gallium aluminum arsenide (GaAl₅As₆) (P-4m2, No. 115), on the lattice of GaAl5P6 / r2SCAN meta-GGA / avg. NN distance r_NN 2.368 Å / mean distance d_avg of the 4 nearest atoms from the As site 2.368 Å